We ran r²SCAN with spin–orbit coupling on K2SiO2S [P-1] and found that its band gap Eg including spin-orbit coupling (r2SCAN) is 4.14 eV.

When tetragonal Zn4AsNCl2 [I-4] is calculated with r²SCAN with spin–orbit coupling, the band gap Eg including spin-orbit coupling (r2SCAN) is 1.71 eV.

When C8H16B2CaN4 [Ccce] is calculated with r²SCAN with spin–orbit coupling, the band gap Eg including spin-orbit coupling (r2SCAN) is 3.31 eV.

We ran r²SCAN with spin–orbit coupling on orthorhombic K2TlNpO5 [Immm] and found that its band gap Eg including spin-orbit coupling (r2SCAN) is 0.78 eV.

We ran r²SCAN with spin–orbit coupling on Tl2CaTa2O7 [C2/m] and found that its band gap Eg including spin-orbit coupling (r2SCAN) is 2.11 eV.

When tetragonal K2MgV2O7 [P42/mnm] is calculated with r²SCAN with spin–orbit coupling, the band gap Eg including spin-orbit coupling (r2SCAN) is 4.06 eV.

When Lu2O3 [R-3c] is calculated with r²SCAN with spin–orbit coupling, the band gap Eg including spin-orbit coupling (r2SCAN) is 4.37 eV. Measurements on Lu2O3 (Ia-3) find a band gap of 5.5 eV.

When triclinic ZnGa3ON3 [P1] is calculated with r²SCAN with spin–orbit coupling, the band gap Eg including spin-orbit coupling (r2SCAN) is 1.68 eV.

We ran r²SCAN with spin–orbit coupling on monoclinic Na2Mg2US6 [C2/m] and found that its band gap Eg including spin-orbit coupling (r2SCAN) is 0.97 eV.

We ran r²SCAN with spin–orbit coupling on tetragonal NaCdPSe4 [I-4] and found that its band gap Eg including spin-orbit coupling (r2SCAN) is 2.30 eV.

We ran r²SCAN with spin–orbit coupling on monoclinic LaPI [C2/m] and found that its band gap Eg including spin-orbit coupling (r2SCAN) is 1.14 eV.

We ran r²SCAN with spin–orbit coupling on tetragonal Ba4SnTe5 [I4/mmm] and found that its band gap Eg including spin-orbit coupling (r2SCAN) is 1.05 eV.